DFT results

Ba3(P2S6)S in P63 was studied in r2SCAN+rVV10, where its mass per unit volume equals 3.23 g/cm³, its energy relative to the most stable decomposition products equals 193 meV atom⁻¹ and its cohesion energy equals 4.33 eV atom⁻¹. Within PBEsol, La47MgNi15N in Cm is found to have a mass per unit volume of 6.94 g/cm³, an energy relative to the most stable decomposition products of 31 meV atom⁻¹ and a density of states at the Fermi level of 1.14 per eV per atom. In2SeS2 in Cc was studied in r2SCAN+rVV10, where its mass per unit volume equals 4.68 g/cm³ and its energy relative to the most stable decomposition products equals 33 meV atom⁻¹. Within r2SCAN+U, Ni5Mn2O8 in Immm is found to have a mass per unit volume of 5.93 g/cm³ and an energy relative to the most stable decomposition products of 34 meV atom⁻¹.